We ran r²SCAN+SOC on tetragonal BaBiS₂F(100) surface [P4/nmm] (8.4 Å slab) and found that its ionization energy is 5.22 eV. When a two-dimensional structure of orthorhombic GeSSe [Pmm2] (1-layer slab) is calculated with optB88-vdW (remark: doubtful), the ionization energy is 4.51 eV.